{"formula": "NbPd2", "sg": "Immm, no. 71", "case": "(101) top surface, current along [010], single crystal with fully diffuse surfaces", "xc": "r²SCAN + a Boltzmann size-effect model", "remark": "not checked against measurements; its bulk resistivity comes from a calculation that missed its lab check", "ρ_film (5 nm, 295 K) [micro-ohm cm]": 19.4, "ρ_film (10 nm, 295 K) [micro-ohm cm]": 15.2, "ρ_film (20 nm, 295 K) [micro-ohm cm]": 12.9}
{"formula": "Heusler Cu2HfAl", "case": "(110) top surface, current in that plane and perpendicular to [1-10], single crystal with fully diffuse surfaces", "xc": "r²SCAN + a Boltzmann size-effect model", "remark": "not checked against measurements; its bulk resistivity comes from a calculation that missed its lab check", "ρ_film (5 nm, 295 K) [micro-ohm cm]": 20.1, "ρ_film (10 nm, 295 K) [micro-ohm cm]": 16.7, "ρ_film (20 nm, 295 K) [micro-ohm cm]": 14.8}
{"formula": "Zr3Al", "sg": "Pm-3m", "case": "(110) top surface, current along [001], single crystal with fully diffuse surfaces", "xc": "r²SCAN + a Boltzmann size-effect model", "remark": "not checked against measurements; its bulk resistivity comes from a calculation that missed its lab check", "ρ_film (5 nm, 295 K) [micro-ohm cm]": 52.2, "ρ_film (10 nm, 295 K) [micro-ohm cm]": 43.5, "ρ_film (20 nm, 295 K) [micro-ohm cm]": 39.4}
{"formula": "Al5W", "sg": "P6322, no. 182", "case": "(10-11) top surface, current along [-12-10], single crystal with fully diffuse surfaces", "xc": "r²SCAN + a Boltzmann size-effect model", "remark": "not checked against measurements; its bulk resistivity comes from a calculation that missed its lab check", "ρ_film (5 nm, 295 K) [micro-ohm cm]": 26.7, "ρ_film (10 nm, 295 K) [micro-ohm cm]": 19.1, "ρ_film (20 nm, 295 K) [micro-ohm cm]": 14.8}
{"formula": "Ta3Be2", "sg": "P4/mbm, no. 127", "case": "(110) top surface, current in that plane and perpendicular to [001], single crystal with fully diffuse surfaces", "xc": "r²SCAN + a Boltzmann size-effect model", "remark": "not checked against measurements; its bulk resistivity comes from a calculation that missed its lab check; the phonons aren't converged", "ρ_film (5 nm, 295 K) [micro-ohm cm]": 45.9, "ρ_film (10 nm, 295 K) [micro-ohm cm]": 42.0, "ρ_film (20 nm, 295 K) [micro-ohm cm]": 40.1}
{"formula": "Al8Mo3", "sg": "C2/m, no. 12", "case": "(101) top surface, current in that plane and perpendicular to [010], single crystal with fully diffuse surfaces", "xc": "r²SCAN + a Boltzmann size-effect model", "remark": "not checked against measurements; its bulk resistivity comes from a calculation that missed its lab check; it has a gap in HSE06, so may be no metal", "ρ_film (5 nm, 295 K) [micro-ohm cm]": 751, "ρ_film (10 nm, 295 K) [micro-ohm cm]": 530, "ρ_film (20 nm, 295 K) [micro-ohm cm]": 395}
{"formula": "B19 WIr", "case": "(101) top surface, current along [010], single crystal with fully diffuse surfaces", "xc": "r²SCAN + a Boltzmann size-effect model", "remark": "not checked against measurements; its bulk resistivity comes from a calculation that missed its lab check", "ρ_film (5 nm, 295 K) [micro-ohm cm]": 17.3, "ρ_film (10 nm, 295 K) [micro-ohm cm]": 14.7, "ρ_film (20 nm, 295 K) [micro-ohm cm]": 13.1}
{"formula": "MnP-type PdSi", "case": "(101) top surface, current along [010], single crystal with fully diffuse surfaces", "xc": "r²SCAN + a Boltzmann size-effect model", "remark": "not checked against measurements; its bulk resistivity comes from a calculation that missed its lab check", "ρ_film (5 nm, 295 K) [micro-ohm cm]": 31.6, "ρ_film (10 nm, 295 K) [micro-ohm cm]": 24.5, "ρ_film (20 nm, 295 K) [micro-ohm cm]": 20.6}
{"formula": "Nb2SnC MAX phase", "sg": "P63/mmc", "case": "(10-10) top surface, current in that plane and perpendicular to [-12-10], single crystal with fully diffuse surfaces", "xc": "r²SCAN + a Boltzmann size-effect model", "remark": "not checked against measurements; its bulk resistivity comes from a calculation that missed its lab check", "ρ_film (5 nm, 295 K) [micro-ohm cm]": 49.9, "ρ_film (10 nm, 295 K) [micro-ohm cm]": 40.1, "ρ_film (20 nm, 295 K) [micro-ohm cm]": 35.0}
{"formula": "Ti2SnC MAX phase", "sg": "P63/mmc", "case": "(10-10) top surface, current along [-12-10], single crystal with fully diffuse surfaces", "xc": "r²SCAN + a Boltzmann size-effect model", "remark": "not checked against measurements; its bulk resistivity comes from a calculation that missed its lab check", "ρ_film (5 nm, 295 K) [micro-ohm cm]": 20.6, "ρ_film (10 nm, 295 K) [micro-ohm cm]": 16.0, "ρ_film (20 nm, 295 K) [micro-ohm cm]": 13.5}
{"formula": "eta2-CuAl", "case": "averaged over orientations, single crystal with fully diffuse surfaces", "xc": "PBEsol + a Boltzmann size-effect model", "remark": "not checked against measurements; its bulk resistivity comes from a calculation that missed its lab check", "ρ_film (5 nm, 295 K) [micro-ohm cm]": 15.7, "ρ_film (10 nm, 295 K) [micro-ohm cm]": 10.7, "ρ_film (20 nm, 295 K) [micro-ohm cm]": 7.81, "ρ_film (50 nm, 295 K) [micro-ohm cm]": 5.94}
{"formula": "PtIn2", "sg": "Fm-3m, no. 225", "case": "averaged over orientations, single crystal with fully diffuse surfaces", "xc": "RPBE + a Boltzmann size-effect model", "remark": "not checked against measurements; its bulk resistivity comes from a calculation that missed its lab check", "ρ_film (5 nm, 295 K) [micro-ohm cm]": 16.1, "ρ_film (10 nm, 295 K) [micro-ohm cm]": 11.7, "ρ_film (20 nm, 295 K) [micro-ohm cm]": 9.32, "ρ_film (50 nm, 295 K) [micro-ohm cm]": 7.85}
{"formula": "L12 Ag3In", "case": "averaged over orientations, single crystal with fully diffuse surfaces", "xc": "r²SCAN + spin-orbit coupling + a Boltzmann size-effect model", "remark": "not checked against measurements; its bulk resistivity comes from a calculation that missed its lab check", "ρ_film (5 nm, 295 K) [micro-ohm cm]": 14.4, "ρ_film (10 nm, 295 K) [micro-ohm cm]": 10.3, "ρ_film (20 nm, 295 K) [micro-ohm cm]": 8.03, "ρ_film (50 nm, 295 K) [micro-ohm cm]": 6.62}
{"formula": "B20 CoSi", "sg": "P213, no. 198", "case": "(110) top surface, current along [001], single crystal with fully diffuse surfaces", "xc": "r²SCAN + a Boltzmann size-effect model", "remark": "not checked against measurements; its bulk resistivity comes from a calculation that missed its lab check; leaves out conduction by topological surface states", "ρ_film (5 nm, 295 K) [micro-ohm cm]": 200, "ρ_film (10 nm, 295 K) [micro-ohm cm]": 147, "ρ_film (20 nm, 295 K) [micro-ohm cm]": 114}
{"formula": "CrB-type CaSi", "sg": "Cmcm, no. 63", "case": "(101) top surface, current along [10-1], single crystal with fully diffuse surfaces", "xc": "r²SCAN + a Boltzmann size-effect model", "remark": "not checked against measurements; its bulk resistivity comes from a calculation that missed its lab check", "ρ_film (5 nm, 295 K) [micro-ohm cm]": 66.3, "ρ_film (10 nm, 295 K) [micro-ohm cm]": 50.0, "ρ_film (20 nm, 295 K) [micro-ohm cm]": 41.2}
{"formula": "LuCd2", "sg": "P6/mmm, no. 191", "case": "(10-10) top surface, current in that plane and perpendicular to [0001], single crystal with fully diffuse surfaces", "xc": "PBEsol + a Boltzmann size-effect model", "remark": "not checked against measurements; its bulk resistivity comes from a calculation that missed its lab check; the phonons aren't converged; the lattice has imaginary phonons at 295 K in one or more functionals", "ρ_film (5 nm, 295 K) [micro-ohm cm]": 27.5, "ρ_film (10 nm, 295 K) [micro-ohm cm]": 23.2, "ρ_film (20 nm, 295 K) [micro-ohm cm]": 20.6}